DFT results

According to LAK on r2SCAN geometries, an H atom (neighbours Ga at 1.62 Å (which has 3 O), In at 2.10 Å (4 O); nearest O at 2.60 and 2.69 Å) at an O vacancy holding one H (charge 0; as H on metal; the missing O was bonded to 2 In and 1 Ga; nearest metals In at 1.9 Å, Ga at 2.0 Å, In at 2.2 Å, Zn at 3.9 Å and Zn at 3.9 Å) in low-density a-InGaZnO$_{4}$ (ρ = 5.53 g/cm³) (remark: not checked against measurements; a learned potential made the glass; this form is never the stable one in HSE06) has a ¹H Fermi contact hyperfine coupling of 83.9 MHz, a ¹H HFCC (smallest-magnitude principal component) of 78.7 MHz, a ¹H HFCC (intermediate-magnitude principal component) of 81.7 MHz and a ¹H hyperfine coupling tensor principal component (largest in magnitude) of 91.4 MHz.